Relaxed structures from a DFT study of C on Si's site near the interface of SiO2 on 4H-SiC(1-100)

They can include metastable forms and reference structures, such as a clean host or a free molecule. Learned potentials proposed many of the starting structures, and made any amorphous part.

A periodic cell (C81H4O69Si111, charge -2), relaxed in r2SCAN:
265
Lattice="12.3112 0 0 0 10.0772 0 -0.1149 0.7693 25.09" pbc="T T T"
C 4.635 7.211 0.148
Si 7.659 5.174 0.202
Si 4.548 5.291 0.19
C 7.79 7.08 0.208
H 3.047 10.079 0.18
C 1.513 7.202 0.251
Si 10.801 5.158 0.409
Si 1.516 5.309 0.365
C 10.774 7.05 0.392
C 6.108 4.588 1.041
Si 6.118 2.705 1.143
C 9.186 4.552 1.142
Si 3.085 7.79 1.133
Si 6.189 7.783 1.061
Si 0.014 2.675 1.206
Si 9.213 2.708 1.245
Si 3.047 2.822 1.157
C 0.037 4.56 1.249
C 3.074 4.709 1.211
Si -0.001 7.774 1.215
Si 9.241 7.767 1.214
C 3.061 9.661 1.196
C 6.191 9.667 1.161
C 9.217 9.663 1.191
C 12.261 9.656 1.215
Si 4.611 0.224 2.026
C 4.575 2.115 2.002
Si 1.525 0.225 2.073
Si 7.686 0.2 2.101
Si 10.747 0.197 2.121
C 1.553 2.127 2.075
C 7.655 2.096 2.071
C 10.764 2.09 2.091
C 6.175 7.124 2.847
Si 6.138 5.219 2.874
Si 9.21 5.215 2.945
C 3.095 7.171 2.891
Si 3.076 5.293 3.042
C 0.001 7.116 2.965
C 9.229 7.114 2.955
Si 0.025 5.215 3.063
Si 4.591 2.727 3.8
Si 7.666 2.716 3.84
C 4.642 4.593 3.776
C 7.664 4.6 3.8
C 10.738 4.592 3.843
Si 1.566 7.745 3.823
Si 7.683 7.737 3.818
Si 4.625 7.772 3.781
C 1.52 9.637 3.834
C 7.682 9.628 3.849
C 4.614 9.661 3.801
Si 10.763 2.711 3.863
Si 1.52 2.773 3.883
Si 10.77 7.727 3.86
C 10.751 9.619 3.866
C 1.585 4.672 3.973
Si -0.013 0.179 4.743
Si 3.058 0.202 4.702
Si 6.137 0.2 4.711
Si 9.218 0.181 4.744
C -0.021 2.075 4.738
C 3.058 2.092 4.7
C 6.125 2.086 4.691
C 9.208 2.077 4.725
C 2.188 5.468 5.221
Si 4.51 5.267 5.522
C 1.655 6.934 5.529
Si 7.636 5.219 5.592
Si 10.746 5.183 5.649
C 7.678 7.117 5.589
C 10.748 7.084 5.612
C 4.639 7.152 5.56
Si 2.99 2.767 6.449
C 6.084 4.608 6.44
C 2.966 4.668 6.372
Si 6.106 2.73 6.453
Si 9.203 2.699 6.506
Si 12.247 2.753 6.507
C 9.153 4.585 6.485
Si 0.03 7.589 6.471
Si 3.086 7.734 6.45
Si 9.222 7.723 6.487
Si 6.146 7.753 6.465
C -0.006 9.547 6.487
C 3.044 9.627 6.471
C 6.132 9.643 6.482
C 9.21 9.61 6.505
C 12.115 4.538 6.593
C 4.555 2.106 7.308
Si 4.574 10.277 7.338
C 10.727 2.028 7.41
C 1.474 2.066 7.352
C 7.643 2.076 7.354
Si 10.76 10.219 7.388
Si 1.496 10.25 7.36
Si 7.67 10.263 7.368
Si 2.976 5.222 8.195
Si 6.09 5.219 8.201
C 6.133 7.115 8.238
Si 9.189 5.204 8.262
Si 12.22 5.178 8.252
C 3.044 7.118 8.253
C 9.2 7.104 8.271
C 12.265 7.08 8.296
Si 1.465 2.693 9.109
Si 4.561 2.711 9.056
Si 7.641 2.702 9.115
C 1.457 4.575 9.149
C 4.558 4.596 9.121
C 7.619 4.588 9.098
Si 1.495 7.725 9.136
Si 4.601 7.725 9.119
Si 7.664 7.736 9.142
C 4.581 9.614 9.111
C 7.667 9.622 9.145
Si 10.726 2.698 9.18
Si 10.728 7.72 9.174
C 1.488 9.615 9.153
C 10.746 9.608 9.182
C 10.684 4.586 9.256
C 3.032 2.038 9.909
C 6.08 2.065 9.949
C 9.168 2.063 10.031
Si 3.042 10.22 9.993
Si 6.11 10.258 9.98
Si 9.204 10.26 10.038
C -0.034 2.083 10.111
Si -0.037 10.257 10.073
Si 7.624 5.223 10.836
Si 1.456 5.221 10.896
Si 4.611 5.212 10.938
C 1.502 7.114 10.93
C 4.644 7.106 10.918
C 7.663 7.123 10.938
Si 10.685 5.239 11.028
C 10.695 7.133 11.002
Si 3.012 2.689 11.597
Si 6.042 2.667 11.694
C 3.01 4.577 11.737
Si 9.184 2.68 11.792
C 6.171 4.541 11.843
C 9.09 4.557 11.795
Si -0.046 7.748 11.804
Si 3.09 7.685 11.762
Si 6.153 7.79 11.818
C 3.057 9.557 11.79
C 6.119 9.665 11.756
C 9.203 9.68 11.84
Si -0.036 2.743 11.916
C 12.244 4.637 11.936
Si 9.162 7.802 11.868
C -0.036 9.612 11.885
C 1.591 2.038 12.645
C 4.494 2.079 12.586
C 7.574 2.108 12.628
Si 4.572 10.266 12.64
C 10.712 2.076 12.717
Si 1.551 10.211 12.676
Si 7.628 10.32 12.662
Si 10.744 10.281 12.781
O 8.65 4.931 13.168
O 3.267 6.917 13.227
O 12.232 7.097 13.319
Si 2.973 5.324 13.433
Si 7.105 4.434 13.505
O 6.362 7.489 13.46
O 8.959 7.553 13.513
Si 0.072 5.496 13.604
H 10.648 2.467 13.741
O 7.26 2.823 13.885
O 2.103 2.505 13.954
H 4.609 9.815 14.05
Si 3.746 2.764 14.11
O 1.552 5.238 14.198
O 1.709 9.716 14.221
O 7.59 9.715 14.187
O 3.982 4.392 14.325
Si 7.637 8.085 14.323
O 10.808 9.827 14.37
O 11.379 5.092 14.813
O 6.607 5.112 14.857
O 4.18 2.076 15.488
O 2.784 7.738 15.744
Si 1.75 8.996 15.656
O 7.637 7.814 15.927
Si 11.178 9.41 15.889
O 0.227 8.519 15.971
Si 11.333 4.686 16.37
Si 6.097 5.153 16.377
O 11.017 3.099 16.466
O 5.072 6.409 16.473
O 9.952 8.668 16.611
O 11.506 0.614 16.811
Si 3.98 7.526 16.829
O 2.27 10.091 16.754
Si 4.183 2.839 16.911
O 5.476 3.781 16.97
O 2.948 3.866 17.103
O 10.124 5.458 17.099
O 4.619 9.027 17.091
O 0.442 4.932 17.155
Si 8.495 8.348 17.231
O 7.42 5.255 17.256
Si 11.696 2.034 17.476
O 0.936 2.424 17.723
Si 3.58 10.149 17.718
O 4.16 1.573 17.934
Si 1.528 3.931 17.852
Si 8.79 5.532 18.012
O 7.782 9.642 17.963
O 3.246 7.107 18.22
O 8.656 7.141 18.342
O 11.036 2.153 18.94
O 8.89 4.363 19.152
O 3.191 9.594 19.195
O 1.81 4.338 19.389
Si 8.033 10.203 19.501
Si 3.35 8.014 19.563
O 9.608 9.794 19.621
O 7.901 1.788 19.783
O 4.844 7.774 20.12
Si 8.565 3.253 20.326
O 11.722 8.173 20.341
Si 11.29 2.171 20.543
O 2.111 7.601 20.487
O 7.029 9.317 20.471
Si 10.692 9.38 20.749
Si 1.214 4.356 20.896
O 11.554 0.651 21.043
O 0.203 3.098 21.024
O 9.911 2.795 21.108
O 0.395 5.754 21.069
Si 0.631 7.361 21.089
Si 6.124 8.067 21.069
O 6.955 6.679 21.237
O 7.791 4.188 21.437
O 9.701 8.976 21.946
O 2.436 4.167 21.968
Si 7.826 5.658 22.173
O 9.271 6.433 22.336
O 5.484 8.346 22.512
O 0.634 7.936 22.579
Si 9.403 7.893 23.082
O 2.95 8.988 23.119
Si 2.746 4.535 23.527
Si 4.49 8.941 23.625
O 7.348 5.479 23.715
Si 1.423 8.814 23.674
O 0.786 10.329 23.7
O 5.004 10.502 23.725
O 4.105 5.441 23.753
O 7.677 0.908 23.864
O 10.523 0.888 23.903
O 1.461 5.449 23.934
O 8.016 8.239 23.893
H 10.77 5.508 24.087
O 10.675 8.127 24.057
Si 6.199 1.127 24.565
Si 12.008 1.061 24.6
Si 9.097 1.218 24.622
O 2.864 3.283 24.588
O 5.985 2.736 24.745
O -0.07 2.68 24.8
O 9.103 2.84 24.825

A periodic cell (C81H4O69Si111, charge -2), relaxed in r2SCAN:
265
Lattice="12.3112 0 0 0 10.0772 0 -0.1149 0.7693 25.09" pbc="T T T"
Si 7.606 5.174 0.198
Si 4.5 5.291 0.229
C 7.744 7.08 0.206
C 4.589 7.206 0.174
H 3.025 10.046 0.193
C 1.48 7.201 0.251
Si 10.745 5.161 0.367
Si 1.451 5.305 0.364
C 10.73 7.057 0.364
C 6.06 4.585 1.064
C 9.135 4.556 1.119
Si 6.15 7.781 1.075
Si 6.082 2.701 1.155
Si 9.178 2.714 1.233
Si 12.289 2.692 1.185
Si 3.01 2.806 1.172
C 12.276 4.566 1.205
C 3.003 4.696 1.247
Si 3.039 7.777 1.163
Si 9.202 7.77 1.201
Si 12.264 7.785 1.184
C 3.03 9.649 1.218
C 6.159 9.664 1.171
C 9.185 9.666 1.181
C 12.23 9.665 1.199
Si 4.582 0.214 2.045
C 4.544 2.11 2.022
Si 1.49 0.226 2.073
Si 7.659 0.201 2.101
Si 10.718 0.207 2.103
C 1.515 2.129 2.075
C 7.626 2.096 2.071
C 10.733 2.093 2.07
Si 6.093 5.219 2.904
Si 9.164 5.215 2.916
C 6.136 7.12 2.861
C 9.192 7.118 2.941
C 12.254 7.138 2.918
C 3.038 7.151 2.939
Si 3.005 5.261 3.052
Si 12.263 5.253 3.063
Si 4.559 2.717 3.826
Si 7.646 2.716 3.839
Si 10.732 2.72 3.836
C 4.585 4.599 3.829
C 7.635 4.6 3.8
C 10.679 4.584 3.791
Si 1.471 7.747 3.824
Si 4.59 7.746 3.806
Si 7.655 7.738 3.818
Si 10.735 7.753 3.836
C 1.492 9.639 3.834
C 4.59 9.639 3.816
C 7.664 9.628 3.85
Si 1.514 2.774 3.884
C 10.727 9.642 3.853
C 1.455 4.671 3.977
Si 3.039 0.179 4.719
Si 6.119 0.185 4.717
Si 9.198 0.195 4.738
Si 12.279 0.202 4.726
C 3.044 2.074 4.725
C 6.113 2.077 4.698
C 9.195 2.085 4.718
C 12.276 2.094 4.711
C 0.832 5.468 5.221
Si 10.82 5.263 5.538
C 1.377 6.934 5.532
Si 4.582 5.182 5.634
Si 7.687 5.219 5.593
C 4.6 7.091 5.573
C 7.663 7.116 5.588
C 10.711 7.143 5.601
C 0.05 4.665 6.378
Si 3 7.587 6.448
Si 6.132 2.695 6.473
Si 9.229 2.731 6.485
Si 0.022 2.768 6.461
Si 3.075 2.753 6.491
C 6.173 4.579 6.468
C 9.243 4.611 6.46
Si 6.123 7.723 6.469
Si 12.258 7.734 6.471
Si 9.198 7.75 6.484
C 3.025 9.546 6.468
C -0.025 9.626 6.49
C 6.137 9.61 6.482
C 9.215 9.642 6.506
C 3.209 4.538 6.585
C 4.611 2.017 7.338
Si 4.581 10.212 7.346
C 1.521 2.066 7.352
C 7.686 2.075 7.355
C 10.785 2.117 7.377
Si 1.519 10.25 7.359
Si 7.674 10.263 7.368
Si 10.768 10.284 7.379
Si 0.03 5.225 8.198
Si 3.097 5.175 8.247
Si 6.143 5.199 8.233
Si 9.241 5.223 8.232
C 6.156 7.099 8.247
C -0.02 7.119 8.272
C 3.071 7.079 8.276
C 9.222 7.12 8.264
Si 1.51 2.693 9.108
Si 4.617 2.689 9.072
Si 7.685 2.701 9.116
C 1.523 4.576 9.149
C 7.692 4.588 9.1
Si 1.533 7.725 9.135
Si 4.624 7.704 9.132
Si 7.686 7.736 9.143
C 4.607 9.587 9.127
C 7.693 9.622 9.146
Si 10.782 2.721 9.161
C 4.652 4.574 9.21
C 10.778 4.608 9.166
Si 10.751 7.742 9.161
C 1.515 9.616 9.152
C 10.772 9.636 9.164
C 3.072 2.033 9.915
C 6.135 2.054 9.969
C 9.224 2.075 10.013
Si 3.074 10.213 9.997
Si 6.14 10.249 9.987
Si 9.235 10.268 10.033
C 0.005 2.09 10.102
Si -0.006 10.265 10.068
Si 7.674 5.222 10.838
Si 1.511 5.223 10.896
C 1.535 7.115 10.93
C 4.681 7.096 10.938
C 7.698 7.123 10.939
Si 4.679 5.2 10.986
Si 10.752 5.25 10.978
C 10.731 7.144 10.983
Si 3.055 2.69 11.601
Si 6.093 2.668 11.711
Si 9.234 2.678 11.777
C 3.055 4.575 11.754
C 9.155 4.553 11.761
Si 3.126 7.682 11.77
Si -0.011 7.752 11.797
Si 6.188 7.787 11.826
C 3.09 9.556 11.795
C 6.154 9.663 11.766
C 9.239 9.684 11.834
Si 0.005 2.746 11.908
C 6.243 4.54 11.879
C -0.025 4.641 11.92
Si 9.196 7.805 11.863
C -0.005 9.616 11.878
C 1.629 2.04 12.642
C 4.536 2.081 12.596
C 7.631 2.107 12.632
Si 4.607 10.266 12.647
C 10.756 2.079 12.71
Si 1.582 10.213 12.672
Si 7.668 10.319 12.665
Si 10.779 10.285 12.777
O 8.748 4.93 13.149
O 3.286 6.918 13.239
O -0.059 7.097 13.31
Si 3 5.324 13.446
Si 7.201 4.435 13.517
O 6.399 7.484 13.466
O 8.995 7.556 13.508
Si 0.096 5.497 13.597
H 10.684 2.472 13.733
O 7.357 2.824 13.896
O 2.133 2.507 13.952
Si 3.776 2.768 14.116
H 4.638 9.813 14.056
O 1.572 5.236 14.199
O 1.722 9.715 14.216
O 7.631 9.714 14.189
O 4.011 4.396 14.342
Si 7.674 8.084 14.325
O 10.834 9.832 14.366
O 11.401 5.09 14.806
O 6.691 5.108 14.871
O 4.194 2.074 15.496
O 2.795 7.741 15.744
Si 1.763 8.999 15.652
O 7.666 7.808 15.928
Si 11.195 9.417 15.888
O 0.241 8.52 15.971
Si 11.343 4.686 16.364
Si 6.119 5.159 16.372
O 5.082 6.41 16.446
O 11.03 3.098 16.462
O 9.964 8.687 16.612
O 2.285 10.102 16.74
O 11.529 0.618 16.809
Si 3.992 7.525 16.826
Si 4.197 2.842 16.916
O 5.489 3.785 16.956
O 2.96 3.867 17.119
O 10.12 5.45 17.083
O 4.628 9.026 17.096
O 0.449 4.934 17.157
Si 8.511 8.353 17.235
O 7.408 5.28 17.297
Si 11.705 2.037 17.479
O 0.943 2.429 17.734
Si 3.588 10.152 17.713
O 4.176 1.574 17.937
Si 1.535 3.935 17.859
Si 8.801 5.538 18.018
O 7.77 9.636 17.961
O 3.258 7.1 18.215
O 8.689 7.149 18.346
O 11.034 2.151 18.939
O 8.901 4.367 19.157
O 3.172 9.595 19.181
O 1.807 4.343 19.398
Si 8.01 10.204 19.5
Si 3.323 8.017 19.554
O 9.587 9.804 19.615
O 7.881 1.792 19.778
O 4.805 7.787 20.143
Si 8.551 3.255 20.323
O 11.68 8.165 20.353
Si 11.275 2.167 20.544
O 2.068 7.608 20.458
O 7 9.32 20.469
Si 10.658 9.381 20.752
Si 1.2 4.353 20.902
O 11.53 0.646 21.047
O 0.191 3.092 21.025
O 9.894 2.792 21.106
O 0.375 5.749 21.072
Si 0.6 7.358 21.087
Si 6.091 8.074 21.079
O 6.908 6.676 21.231
O 7.766 4.189 21.429
O 9.644 8.987 21.934
O 2.42 4.165 21.977
Si 7.78 5.657 22.168
O 9.219 6.442 22.325
O 5.463 8.345 22.532
O 0.615 7.927 22.579
Si 9.35 7.902 23.07
O 2.925 8.98 23.119
Si 2.717 4.53 23.539
Si 4.459 8.934 23.64
O 7.291 5.48 23.709
Si 1.398 8.811 23.673
O 0.757 10.325 23.692
O 4.966 10.497 23.742
O 4.066 5.441 23.794
O 7.639 0.91 23.865
O 10.492 0.898 23.895
O 1.437 5.449 23.935
O 7.967 8.241 23.89
H 10.672 5.529 24.038
O 10.627 8.144 24.032
Si 6.164 1.124 24.575
Si 11.981 1.069 24.586
Si 9.064 1.222 24.614
O 2.839 3.281 24.601
O -0.088 2.685 24.782
O 5.946 2.734 24.756
O 9.064 2.844 24.814

A periodic cell (C81H4O69Si111, charge -1, net moment 1 μB), relaxed in r2SCAN:
265
Lattice="12.3112 0 0 0 10.0772 0 -0.1149 0.7693 25.09" pbc="T T T"
C 4.631 7.207 0.149
Si 7.656 5.175 0.196
Si 4.552 5.29 0.179
C 7.788 7.08 0.207
C 1.512 7.199 0.248
H 3.045 10.065 0.18
Si 1.504 5.308 0.347
Si 10.798 5.158 0.405
C 10.772 7.049 0.39
C 6.103 4.587 1.046
Si 6.12 2.703 1.139
Si 3.046 2.802 1.145
C 9.183 4.552 1.14
Si 3.083 7.787 1.129
Si 6.189 7.783 1.056
Si 0.011 2.671 1.201
Si 9.212 2.708 1.239
C 3.064 4.693 1.195
Si -0.004 7.776 1.206
Si 9.239 7.768 1.211
C 3.06 9.657 1.2
C 6.19 9.667 1.159
C 9.216 9.663 1.187
C 12.261 9.657 1.212
C 0.038 4.559 1.25
Si 4.614 0.221 2.023
C 4.575 2.116 2.003
Si 1.522 0.217 2.073
Si 7.686 0.2 2.096
Si 10.745 0.197 2.115
C 1.552 2.126 2.077
C 7.654 2.096 2.07
C 10.762 2.09 2.088
C 6.173 7.127 2.848
Si 6.14 5.225 2.872
Si 9.211 5.217 2.938
C 3.092 7.159 2.898
Si 3.084 5.277 2.964
C -0.003 7.12 2.961
C 9.229 7.115 2.954
Si 0.02 5.227 3.051
Si 4.588 2.724 3.799
Si 7.669 2.714 3.836
C 4.623 4.611 3.789
C 7.663 4.6 3.8
C 10.745 4.593 3.842
Si 1.555 7.733 3.825
Si 7.684 7.74 3.816
Si 4.628 7.77 3.778
C 1.52 9.627 3.837
C 7.683 9.63 3.848
C 4.613 9.657 3.8
Si 10.762 2.711 3.858
Si 1.527 2.767 3.882
Si 10.766 7.733 3.857
C 10.751 9.624 3.864
C 1.601 4.701 4
Si -0.013 0.181 4.739
Si 3.06 0.194 4.701
Si 6.138 0.198 4.708
Si 9.217 0.183 4.742
C -0.017 2.083 4.732
C 3.061 2.087 4.698
C 6.125 2.088 4.689
C 9.21 2.079 4.724
C 1.91 5.384 5.384
Si 4.587 5.247 5.556
Si 7.65 5.223 5.59
Si 10.747 5.191 5.643
C 1.615 6.929 5.552
C 4.63 7.138 5.558
C 7.675 7.118 5.589
C 10.748 7.091 5.611
C 2.952 4.695 6.344
Si 2.993 2.76 6.442
Si 6.112 2.713 6.456
Si 9.205 2.699 6.504
Si 12.249 2.748 6.505
C 6.101 4.596 6.455
C 9.162 4.586 6.487
Si 0.011 7.621 6.483
Si 3.079 7.722 6.459
Si 9.219 7.728 6.49
Si 6.145 7.753 6.468
C -0.007 9.561 6.487
C 3.042 9.617 6.467
C 6.129 9.643 6.48
C 9.211 9.615 6.504
C 12.137 4.548 6.578
C 1.481 2.075 7.35
C 4.553 2.108 7.306
Si 4.572 10.272 7.34
C 10.733 2.037 7.407
C 7.647 2.075 7.354
Si 10.758 10.227 7.392
Si 1.5 10.253 7.363
Si 7.67 10.262 7.371
Si 2.985 5.235 8.207
Si 6.099 5.223 8.219
C 6.134 7.117 8.238
Si 9.193 5.21 8.266
Si 12.224 5.186 8.255
C 3.048 7.124 8.256
C 9.201 7.108 8.27
C 12.266 7.088 8.293
Si 1.47 2.695 9.114
Si 4.564 2.71 9.062
Si 7.645 2.703 9.12
C 1.465 4.579 9.139
C 4.561 4.597 9.117
C 7.626 4.59 9.099
Si 1.496 7.733 9.141
Si 4.606 7.731 9.126
Si 7.667 7.74 9.146
C 4.582 9.618 9.111
C 7.669 9.626 9.144
Si 10.73 2.701 9.184
C 10.691 4.59 9.248
Si 10.728 7.727 9.179
C 1.49 9.622 9.151
C 10.748 9.615 9.181
C 3.035 2.041 9.909
C 6.083 2.068 9.948
C 9.173 2.067 10.029
Si 3.045 10.223 9.999
Si 6.113 10.261 9.984
Si 9.206 10.263 10.042
C -0.03 2.088 10.109
Si -0.035 10.262 10.078
Si 7.627 5.227 10.841
Si 1.462 5.226 10.898
Si 4.614 5.215 10.946
C 1.504 7.118 10.927
C 4.647 7.109 10.917
C 7.665 7.126 10.937
Si 10.691 5.243 11.028
C 10.697 7.137 10.999
Si 3.016 2.692 11.602
Si 6.044 2.669 11.698
C 3.013 4.58 11.735
Si 9.188 2.682 11.795
C 6.174 4.543 11.841
C 9.095 4.559 11.792
Si 3.093 7.689 11.765
Si -0.044 7.752 11.806
Si 6.157 7.794 11.822
C 3.059 9.56 11.789
C 6.121 9.668 11.756
C 9.206 9.684 11.839
Si -0.032 2.746 11.92
C 12.249 4.64 11.931
Si 9.163 7.806 11.872
C -0.033 9.616 11.884
C 1.595 2.04 12.647
C 4.496 2.082 12.586
C 7.578 2.11 12.627
Si 4.575 10.269 12.644
C 10.716 2.08 12.717
Si 1.554 10.213 12.682
Si 7.631 10.322 12.666
Si 10.747 10.284 12.786
O 8.655 4.936 13.162
O 3.27 6.919 13.225
O 12.234 7.099 13.316
Si 2.976 5.326 13.437
Si 7.11 4.439 13.51
O 6.365 7.49 13.458
O 8.96 7.555 13.511
Si 0.073 5.498 13.607
H 10.652 2.471 13.742
O 7.264 2.827 13.881
O 2.106 2.51 13.952
Si 3.75 2.766 14.116
H 4.612 9.815 14.051
O 1.554 5.239 14.195
O 1.713 9.713 14.221
O 7.592 9.715 14.186
O 3.987 4.394 14.32
Si 7.639 8.085 14.328
O 10.81 9.825 14.368
O 11.377 5.089 14.807
O 6.609 5.116 14.857
O 4.186 2.075 15.489
O 2.785 7.735 15.744
Si 1.751 8.994 15.66
O 7.637 7.813 15.929
Si 11.179 9.408 15.891
O 0.227 8.516 15.967
Si 11.332 4.685 16.368
Si 6.1 5.154 16.381
O 11.017 3.097 16.462
O 5.072 6.407 16.471
O 9.95 8.668 16.607
O 11.508 0.613 16.807
Si 3.981 7.525 16.832
O 2.271 10.09 16.755
Si 4.187 2.837 16.915
O 5.479 3.779 16.968
O 2.95 3.864 17.097
O 0.445 4.932 17.144
O 10.126 5.458 17.098
O 4.619 9.025 17.093
Si 8.495 8.348 17.234
O 7.424 5.255 17.255
Si 11.696 2.033 17.473
O 0.936 2.424 17.719
Si 3.581 10.147 17.721
Si 1.529 3.931 17.843
O 4.162 1.571 17.935
Si 8.793 5.532 18.013
O 7.779 9.641 17.962
O 3.248 7.104 18.222
O 8.658 7.141 18.343
O 11.035 2.149 18.937
O 8.89 4.366 19.156
O 3.191 9.592 19.197
O 1.809 4.34 19.381
Si 8.03 10.204 19.499
Si 3.348 8.013 19.563
O 9.604 9.793 19.621
O 7.899 1.788 19.784
O 4.84 7.771 20.131
Si 8.566 3.251 20.325
O 11.718 8.169 20.343
Si 11.288 2.167 20.539
O 2.109 7.601 20.489
O 7.027 9.318 20.472
Si 10.689 9.378 20.745
Si 1.211 4.351 20.884
O 11.551 0.648 21.045
O 0.204 3.092 21.021
O 9.911 2.793 21.108
O 0.395 5.749 21.071
Si 0.628 7.356 21.084
Si 6.125 8.067 21.066
O 6.958 6.68 21.239
O 7.792 4.184 21.442
O 9.699 8.974 21.947
O 2.436 4.16 21.959
Si 7.824 5.653 22.17
O 9.268 6.426 22.353
O 5.492 8.342 22.519
O 0.631 7.925 22.58
Si 9.401 7.892 23.079
O 2.95 8.982 23.119
Si 2.743 4.523 23.512
Si 4.491 8.939 23.617
O 7.336 5.478 23.716
Si 1.421 8.81 23.662
O 0.789 10.327 23.7
O 4.996 10.502 23.729
O 4.099 5.432 23.756
O 7.674 0.909 23.863
O 10.523 0.888 23.902
O 1.458 5.436 23.93
O 8.018 8.245 23.898
H 10.779 5.5 24.087
O 10.673 8.127 24.058
Si 6.196 1.126 24.559
Si 12.009 1.061 24.592
Si 9.095 1.218 24.615
O 2.863 3.274 24.582
O 5.98 2.736 24.745
O -0.066 2.68 24.799
O 9.102 2.84 24.823
